First-principles data

We ran r2SCAN on Rb2TlNpF8 [I-4m2] and found that its neptunium site moment is 1.81 μ_B.
When CuC10N2H8I2Cl2 [P-1, No. 2] is calculated with r²SCAN+rVV10, the nearest-neighbour H–C distance is 1.08 angstrom, the nearest-neighbour N–C distance is 1.34 angstrom, the nearest-neighbour spacing d(C–C) is 1.38 angstrom, the nearest-neighbour N–Cu distance is 1.99 angstrom, the nearest-neighbour C–I distance is 2.09 angstrom and the nearest-neighbour Cu–Cl distance is 2.30 angstrom.